Calculated properties

At the HSE level, TaSCl (R3m) shows a calculated band gap of 1.30 eV.

According to r²SCAN, Lu$_3$Ru$_9$Ga$_2$B$_4$ (P6/mmm) has a volume of 14.2 Å³/atom.

At the GGA-PBE level, Ca2ScTe3 (P63/mcm) shows a formation energy of -1.42 eV/atom.

At the r2SCAN+U level, Ba$_3$NiO$_5$ (I4/mcm) shows a formation energy of -2.23 eV/atom.

According to HSE, RbLiMoO$_4$ (Cc) has a formation energy of -2.17 eV/atom.

At the r²SCAN level, LiLu$_2$RuO$_6$ (P2$_1$/c) shows a net magnetic moment of 0.00 μB/atom.

According to r²SCAN, La2NiSb (Pnma) has a volume of 28.1 Å³/atom.

According to r2SCANh, CaZrO$_2$ (P6$_3$/mmc) has a volume of 12.5 Å³/atom.